Simulation summary

[LAK on r²SCAN geometries] low-density non-crystalline InGaZnO4 (mass density 5.24 g/cm³), O atom (bonded to 1 Ga and 2 Zn; 3.27 Å from the defect) at interstitial H (charge -1; as H on metal; nearest metals Ga at 1.5 Å, Ga at 2.8 Å, Zn at 3.0 Å, Ga at 3.1 Å and Zn at 3.7 Å) (remark: such values missed their lab check; a learned potential made the glass; usually not the lowest form at this charge): ¹⁷O NMR quadrupolar coupling parameter C_Q = 4.41 MHz